crystal & symmetry & case & method & vacuum work function [eV] \\
\hline
RuCoNiAl & F$\bar{4}$3m & (110)-oriented surface, thickness t = 8.1 Å & DFT-PBEsol & 4.75 \\